Within r2SCAN+rVV10, the 2D heterostructure HfS₃/InSe is found to have a binding energy E_b of 14.1 meV Å⁻², a d_interlayer of 3.43 Å and an interfacial dipole of -0.0255 eV. the Ge₀.₁₅₆₂₅Si₀.₈₄₃₇₅–Ge₀.₉₀₆₂₅Si₀.₀₉₃₇₅ heterointerface, strained to Si (001) was studied in HSE06 with spin–orbit coupling, where its CBM of Ge0.90625Si0.09375 relative to Ge0.15625Si0.84375 equals 0.300 eV, its VBM of Ge0.15625Si0.84375 relative to Ge0.90625Si0.09375 equals -0.788 eV, its calculated E_g(Ge0.15625Si0.84375) equals 1.00 eV and its calculated E_g(Ge0.90625Si0.09375) equals 0.513 eV. Within r2SCAN+rVV10 with HSE06 band edges, F-43m YNiSb(110) on Fmmm Cs2P3(111) is found to have a VBM of YNiSb relative to Cs₂P₃ of 0.978 eV and a CBM of YNiSb relative to Cs₂P₃ of -0.0106 eV. Ti₅N₂ [C2/c] was studied in DFT (r2SCAN), where its calculated energy gap equals 0.00 eV. the tetragonal TaMoN(001)/fcc Au(100) interface, lattice match 2 was studied in r2SCAN+rVV10, where its work of separation W_sep equals 1.89 J/m², its shortest interatomic distance across the interface equals 2.57 Å and its contact potential difference V_CPD equals -2.42 eV. the rhombohedral RbTmS₂(0001)/hexagonal InN(101̄0) interface was studied in r2SCAN+rVV10, where its work of separation W_sep equals 0.370 J/m², its shortest interatomic distance across the interface equals 3.16 Å and its interfacial dipole equals -2.93 eV. Within r2SCAN+rVV10 with HSE06 band edges, Pbcn Rh2O3(100) on Fd-3m Si(100) is found to have a VBM of Rh₂O₃ relative to Si of -0.675 eV and a CBM of Rh₂O₃ relative to Si of 0.772 eV. NbSe₂/single-layer MoSi₂N₄ was studied in r2SCAN+rVV10 with HSE06 band edges (remark: this method failed a lab check: a barrier's change between two contacts, against spectra), where its Φ_Bn equals 1.92 eV and its Φ_Bp equals 0.457 eV. the cubic ZnSe(100)/TiO₂(100) [P4₂/mnm] interface was studied in r2SCAN+rVV10, where its work of separation W_sep equals 0.278 J/m², its shortest interatomic distance across the interface equals 2.10 Å and its interfacial dipole equals 0.250 eV. the cubic PbS(100)/orthorhombic Al₄CO₄(010) heterointerface was studied in r2SCAN+rVV10 with HSE06 band edges, where its VBM of PbS relative to Al₄CO₄ equals 3.34 eV and its CBM of PbS relative to Al₄CO₄ equals -1.43 eV. Within r2SCAN+rVV10 with HSE06 band edges, cubic ScN(100) with a face-centered cubic Ag(100) overlayer (remark: this method failed a lab check: a barrier's change between two metals on one substrate) is found to have a Φ_Bn of -0.0270 eV and a Φ_Bp of 0.950 eV. Within r2SCAN+rVV10 with HSE06 band edges, the zinc-blende BeTe(110)/tetragonal AgGaSe₂(101) heterointerface is found to have a VBM of BeTe relative to AgGaSe₂ of 0.205 eV and a CBM of BeTe relative to AgGaSe₂ of 1.20 eV. CsCu2Sc3Se6 [C2/m] was studied in DFT (r2SCAN), where its enthalpy of formation equals -1.51 eV/atom. Within r2SCAN+rVV10, the monoclinic CuAl(101̄)/orthorhombic CuTe(001) interface is found to have a work of separation W_sep of 0.847 J/m², a shortest interatomic distance across the interface of 2.57 Å and a contact potential difference V_CPD of -0.278 eV. Within r2SCAN+rVV10 with HSE06 band edges, the In(101)–lithium metasilicate-type Li₂SiO₃(100) interface is found to have a Φ_Bn of 3.04 eV. the face-centered cubic Ag(111)/pyrochlore Gd₂Sn₂O₇(110) interface was studied in r2SCAN+rVV10, where its shortest interatomic distance across the interface equals 2.28 Å and its interfacial dipole equals 0.292 eV. hexagonal BN(0001) with an orthorhombic CuTe(001) overlayer was studied in r2SCAN+rVV10 with HSE06 band edges (remark: this method failed a lab check: a barrier's change between two metals on one substrate), where its Φ_Bn equals 3.41 eV and its Φ_Bp equals 2.10 eV. Within r2SCAN+rVV10 with HSE06 band edges, F-43m ZnSe(110) on Fd-3m MgAl2O4(110) is found to have a VBM of ZnSe relative to MgAl₂O₄ of 2.80 eV and a CBM of ZnSe relative to MgAl₂O₄ of -2.13 eV. Within r2SCAN+rVV10 with HSE06 band edges, the rhombohedral RbSmSe₂(101̄4)/cubic GaN(110) heterointerface (remark: 4f levels left out) is found to have a VBM of RbSmSe₂ relative to GaN of 0.189 eV and a CBM of RbSmSe₂ relative to GaN of -0.303 eV. Within r2SCAN+rVV10, P3121 IrGe4(10-10) on I4/mmm Pt2Si(100) is found to have a work of separation W_sep of 2.56 J/m², a shortest interatomic distance across the interface of 2.44 Å and a contact potential difference V_CPD of -0.583 eV. When Cr on ZnSe is measured, the Schottky barrier for electrons is 1.26 eV (Cr/Au contact, vapour-phase-grown ZnSe). Within r2SCAN+rVV10 with HSE06 band edges, cubic ZnSe(100) with a bcc Cr(100) overlayer, lattice match 2 (remark: this method failed a lab check: a barrier's change between two metals on one substrate) is found to have a Φ_Bn of 1.37 eV and a Φ_Bp of 0.971 eV. I4/mmm TiAl3(001) on Fm-3m PbS(100) was studied in r2SCAN+rVV10 with HSE06 band edges (remark: this method failed a lab check: a barrier's change between two metals on one substrate), where its Φ_Bp equals 0.373 eV. Within r2SCAN+rVV10, the rhombohedral RbTmS₂(0001)/cubic BaSnO₃(100) interface, lattice match 2 is found to have a work of separation W_sep of 0.611 J/m², a shortest interatomic distance across the interface of 2.91 Å and an interfacial dipole of -2.59 eV. Within r2SCAN+rVV10 with HSE06 band edges, monoclinic In₂Ge₂O₇(010) with a body-centered tetragonal In(110) overlayer (remark: this method failed a lab check: a barrier's change between two metals on one substrate) is found to have a Φ_Bn of 0.212 eV and a Φ_Bp of 3.67 eV. Within DFT (r2SCAN), SrCa₂Au [Pnma] is found to have an interfacial work of adhesion to the α-alumina (0001) surface, computed with r2SCAN of 1.67 J/m². Within r2SCAN+rVV10, the cubic BaZrO₃(110)/β-PbF₂(110) interface, lattice match 2 is found to have a work of separation W_sep of 1.36 J/m², a shortest interatomic distance across the interface of 2.14 Å and an interfacial dipole of 0.994 eV. Zn₃Al₂Te₆ [R3] was studied in DFT (r2SCAN), where its volume equals 30.4 Å^3/atom. the cubic CuI(100)/cubic InP(100) heterointerface, lattice match 2 was studied in r2SCAN+rVV10 with HSE06 band edges, where its VBM of CuI relative to InP equals 0.656 eV and its CBM of CuI relative to InP equals 1.83 eV. Zr3Ru on amorphous HfO2 was studied in DFT (r2SCAN) (remark: a learned potential made the glass; this method failed a lab check: effective work function on HfO₂), where its metal gate effective work function equals 3.45 eV. the fcc Cu(111)/hexagonal LaZn₅(0001) interface was studied in r2SCAN+rVV10, where its work of separation W_sep equals 3.00 J/m², its shortest interatomic distance across the interface equals 2.31 Å and its contact potential difference V_CPD equals 0.111 eV. Within HSE06 with spin–orbit coupling, the AlP₀.₇₅As₀.₂₅–Al₀.₇₅Ga₀.₂₅As₀.₅P₀.₅ heterointerface, strained to GaAs (001) is found to have a CBM of Al0.75Ga0.25As0.5P0.5 relative to AlP0.75As0.25 of 0.243 eV, a VBM of AlP0.75As0.25 relative to Al0.75Ga0.25As0.5P0.5 of -0.214 eV, a calculated E_g(AlP0.75As0.25) of 1.87 eV and a calculated E_g(Al₀.₇₅Ga₀.₂₅As₀.₅P₀.₅) of 1.90 eV. Within r2SCAN+rVV10 with HSE06 band edges, C2/m AlWO4(20-1) on Pm-3m BaSnO3(110) is found to have a VBM of AlWO₄ relative to BaSnO₃ of 1.13 eV and a CBM of AlWO₄ relative to BaSnO₃ of 0.874 eV.